Calculations on BaCoAuP in P4/nmm, #129 with PBEsol yield a lowest Γ-point phonon frequency excluding acoustic modes (imaginary reported as negative) of 30.90 cm-1.
Calculations on the IrCo4(101) surface in I4/mmm, #139 (d_slab = 7.6 Å) with PBEsol yield a workfunction of 4.6 eV.